Calculated properties

compound, symmetry, case, theory, remark, result
CdAlSbTe, "R3m, rhombohedral", silicon substitutional on aluminum (SiAl), r²SCAN+rVV10 with HSE06 band edges, -, transition level above valence band (+1/0) 1.48 eV; transition level below conduction band (+1/0) 0.30 eV; transition level above valence band (0/-1) 1.50 eV; transition level below conduction band (0/-1) 0.27 eV
HgGeSe (201) surface, "C2/m, monoclinic", "top layer Hg, then Ge", r²SCAN+rVV10, -, work function 4.34 eV
GdI2Br, "C2/m, monoclinic", -, r²SCAN+rVV10, -, energy of formation -1.75 eV per atom
3R-AgScO2, -, "fluorine substitutional on oxygen (FO), in equilibrium with the competing phases the host would decompose into", r²SCAN with HSE06 band edges, -, formation energy with Fermi level in mid gap 1.52 eV
ScPtAl (100) surface, "Pnma, orthorhombic", "top layer Sc, then Al", r2SCAN, -, tensile surface stress averaged over directions 1.1 N/m
SrSbS2F, P-1, "S vacancy, site 2i at 0.22 0.96 0.19", DD-RSH-CAM, further charges may be stable, transition level above valence band (+2/+1) 1.69 eV; transition level below conduction band (+2/+1) 0.76 eV; transition level above valence band (+1/0) 1.71 eV; transition level below conduction band (+1/0) 0.74 eV
NaCdSb (100) surface, "Pnma, orthorhombic", "top layer Na, then Cd", r²SCAN+rVV10, -, tensile surface stress averaged over directions 0.0 N/m
Sr4Ti4O11 (111) surface, "Amm2, orthorhombic", "top layer 2 Ti, then Sr2O6", r2SCAN, -, work function 3.13 eV